Calculations on LaAu (space group #62) with r2SCAN+D3 yield a formation energy per atom of -0.87 eV atom⁻¹.